First-principles data

H interstitial near the SiO2–Si(111) interface, Δz = 0.8 Å into Si from interface 1, 2 Si bonded in the +1 state, 1 Si in the -1 state / r²SCAN (remark: one site in one model; a metastable level in HSE06; its depth differs with its charge; the same calculation in HSE06 missed its lab check) / transition level above valence band of Si (0/-1) 0.63 eV
an O vacancy with added Cl near the interface of HfO2/SiO2 on Si(001), 0.1 Å into the amorphous SiO2 from interface 1, the upper (001) face of Si against SiO2 / r²SCAN (remark: one site in one model; one charge is only metastable; the passivant doesn't stay bonded at the defect; its rebonding leaves an atom further out short of a bond; the same calculation in HSE06 missed its lab check) / transition level above valence band of Si (+1/0) -0.01 eV